First-principles data

* Cl diffusion along the Σ17 (530)[001] symmetric tilt grain boundary in bcc Mo: r2SCAN meta-GGA (remark: this method missed its lab check) Cl–V pair migration energy along [001] (Mo sites) 1.74 eV, Cl–V pair migration energy along [3-50] (Mo sites) 1.74 eV, migration energy of the Cl interstitial or interstitialcy along [001] 1.32 eV, migration energy of the Cl interstitial or interstitialcy along [3-50] 2.32 eV